Simulation summary

* Al-on-Si substitution at the coincidence heterointerface of Pnma NiSi(010) and WC-prototype TaN(0001) with Ta termination, 1.42 nm² of interface per solute atom, surface cell ratio 5:19, relative rotation 7.4°, residual TaN strain 3.5% / -3%: GGA-PBEsol (remark: the same calculation in r2SCAN missed its lab check; an idealized interface, with no sites tried inside the TaN; the conductor would break within itself first) Rice-Wang change in the work of separation per solute atom (negative if embrittling) (solute on the NiSi fracture surface) -0.43 eV
* low quartz (silica), (C_O–P_Si) defect complex, μ_tot(q = +2) = 1 μB, μ_tot(q = +1) = 2 μB, q = +1 in a metastable atomic configuration: DD-r2SCAN (remark: one charge is never the lowest (negative U); it has rearranged away from the named sites; the pair isn't bound at some charges) transition level above valence band (+2/+1) 4.97 eV, transition level below conduction band (+2/+1) 5.61 eV
* monoclinic hafnium oxide in No. 14, (Al_Hf–Zr_Hf) defect complex, charge 0, spin 1/2, about C1 symmetry, nucleus: Hf with 7 O at 2.04 to 2.29 Å, 2.29 Å from the atom with the most spin: r2SCAN on HSE06 geometries (remark: a lower, rearranged state exists; the isotropic part lacks core polarization) isotropic ¹⁷⁷Hf hyperfine coupling a -14.2 MHz, axial ¹⁷⁷Hf hyperfine coupling b (A∥ = a + 2b) -0.70 MHz
* bond-breaking step N2O* → N2* + O* on chlorine-precovered ruthenium (0001), 5.9 Cl nm⁻², supercell area of 1.02 nm²: harmonic transition-state theory on RPBE//rev-vdW-DF2 (remark: the saddle is mainly another motion than the bond's breaking) log10 of the forward rate constant in s⁻¹ (200 °C) 1.3, log10 of the forward rate constant in s⁻¹ (300 °C) 3.2, log10 of the forward rate constant in s⁻¹ (400 °C) 4.5, log10 of the backward rate constant in s⁻¹ (300 °C, per site at unit coverages) -19.0, log10 of the reaction probability per collision from the gas (300 °C, if the layer doesn't block it) -11.1
* bare Rh(111), Cl atom (in Cl2Si; bonded to Si, and to Rh of the surface) of reacted SiHCl3 (split into Cl2Si (on Rh), H (on Rh) and Cl (on Rh)), coverage 1.01 per nm²: PBEsol ΔSCF on r2SCAN+rVV10 geometries (remark: not checked against measurements; other products may be lower) core-level Cl 2p3/2 binding-energy shift (relative to Cl bonded to Si in gaseous SiHCl3, after adding the adsorbate-free surface's work function) -2.50 eV
* rock salt ZnS with Mg on 33.3% of the cation sites, stress-free, one quasi-random Zn32Mg16S48 cell: r2SCAN+rVV10 (remark: not checked against measurements) lattice constant a 5.096 Å
* alpha-Al2O3 in R-3c, Cl on O's site next to La on Al's site, charge 0, spin 1/2, about C1 symmetry, nucleus: Al with 5 O at 1.79 to 1.95 Å and 1 Cl at 2.25 Å, 3.4 Å from the atom with the most spin: PBEsol on HSE06 geometries (remark: this charge is never the stable one; the isotropic part lacks core polarization) isotropic ²⁷Al hyperfine coupling a 75.0 MHz, axial ²⁷Al hyperfine coupling b (A∥ = a + 2b) 0.80 MHz
* TiSi in Pnma, neutral Si vacancy: r²SCAN (remark: not checked against measurements) formation energy (against bulk Si) 2.82 eV